Within AM05, Ni2AuZn (space group P4/mmm) is found to have an electronic DOS in a window of about ±0.4 eV centered on the Fermi energy of 1.077 states/eV per atom, a degree of spin polarisation around EF of -25.88 % and a highest spin moment of any atom of 0.242 Bohr magnetons.
A neutral N interstitial in CoAl5 (space group P3m1) (48-atom cell) was studied in r²SCAN, where its electronic DOS in a window of about ±0.4 eV centered on the Fermi energy equals 0.390 states/eV per atom, its degree of spin polarisation around EF equals -19.16 %, its total spin moment per cell equals 6.821 Bohr magnetons and its highest spin moment of any atom equals 1.140 Bohr magnetons.
a (11-20)-oriented KBiSe2 surface (space group R3m) (4.2 Å thick layer) was studied in PBEsol+D3(BJ), where its CBM depth below vacuum equals 2.37 eV.
Within GGA-PBEsol, the (110) surface of CrFeCoGa (space group F-43m) (6.0 Å film) (remark: doubtful) is found to have a work function Φ of 4.84 eV.
Within r2SCAN+SOC, a (100)-oriented BaPt4Si4 surface (space group I4/m) (16.9 Å thick layer) is found to have an electronic DOS in a window of about ±0.2 eV centered on the Fermi energy of 0.300 states/eV per atom.
Within HSE, an ultrathin sheet of tin sesquioxide (space group R-3) (1-layer) is found to have a theoretical energy gap of 3.98 eV.
a (001)-oriented YSc2Te4 surface (space group C2/m) (6.4 Å thick layer) was studied in r²SCAN, where its surface energy equals 0.91 J m⁻².
Pb substituting for In in La4InTe3 (space group I4/mmm) (1 in 4) was studied in TM, where its electronic DOS in a window of about ±0.4 eV centered on the Fermi energy equals 0.492 states/eV per atom.